Compound & Space group & Theory & Result \\
\hline
AgAlTeS & Cc & HSE06 & magnetization M 0.00 μB/atom \\
Sc2FeSi2 & C2/m & r²SCAN & heat of formation -0.72 eV per atom \\
Co7Ni & Fm-3m & r²SCAN & V/N 10.8 Å3/atom \\
CaNi4In6 & P-6m2 & r²SCAN & magnetization M 0.00 μB/atom \\